Simulation summary

Cd2AsCl [I-42d] was studied in PET-OMAD-S (machine-learned potential), where its lowest optical phonon frequency at Γ (imaginary shown as negative) equals 25.06 cm-1.